WC gives Lu2Cu2SrPbSe6 (space group Amm2) an enthalpy of mixing ΔH_mix from the Cmcm end members LuCuPbSe₃ and LuCuSrSe₃ of -0.442 meV per atom.